{"compound": "MoP adsorbate on the mixed molybdenum/nitrogen termination of beta-Mo2N(001)", "method": "rev-vdW-DF2", "minimum bond length from adsorbed-species molybdenum to surface nitrogen [Å]": 1.98, "shortest Mo-Mo bond length at the adsorbate/surface interface [Å]": 2.31, "minimum bond length from adsorbed-species phosphorus to surface molybdenum [Å]": 2.53, "Mo–P bond length in the adsorbate [Å]": 2.41}